Simulation summary

Formula  Case  Functional  Remark  ¹⁷O quadrupole coupling constant (C_Q) [MHz]
a-InGaZnO<sub>4</sub> (low density, 5.53 g/cc)  O atom (bonded to 1 In, 1 Ga and 2 Zn at 1.85 to 2.28 Å), quenched structure 2, no defects  LAK on r2SCAN geometries  such values missed their lab check; a learned potential made the glass  -3.73